At the r2SCAN meta-GGA level, KAlSi (potassium aluminum silicide) in P-6m2 shows a mass density of 1.838 g/cm^3 and a unit cell dimension c of 5.507 Å. At the GGA-PBEsol level, Y6Co4NiPd intermetallic in I4/mmm (-1.2% uniaxial deformation along [100]) shows a mean atomic volume of 18.5 Å³ per atom. At the DFT-LDA level, Ag3Al5 intermetallic in Cmm2 (remark: doubtful: it includes the strain energy of another functional's geometry) shows a ΔHf of -0.05 eV atom⁻¹. At the r2SCAN meta-GGA level, ZrCu2Ge (zirconium copper germanide) in P63/mmc shows a mass density of 7.984 g/cm^3, an avg. NN distance rNN of 2.543 Å, an a of 4.098 Å, a unit cell dimension c of 8.320 Å and a ⟨d⟩ from the Ge site to its 6 NNs of 2.491 Å. At the SCAN+rVV10 level, Sn2PtTe6 in P-3m1 (remark: doubtful) shows an electronic density of states near the Fermi level (within about 0.2 eV) of 0.446 states/eV per atom. At the r²SCAN+D3(BJ)-ATM level, Zn6GeO8 in Fm-3m shows a ⟨ε∞⟩ of 4.217, a static refractive index n(0) averaged over directions of 2.054 and a refractive index difference ne − no of 0.000. At the r2SCAN meta-GGA level, Ti4MoAl3 intermetallic in P4/mmm shows an electronic density of states near the Fermi level (within about 0.2 eV) of 0.668 states/eV per atom. According to MS2, zinc-blende SiGe has a mean atomic volume of 21.4 Å³ per atom.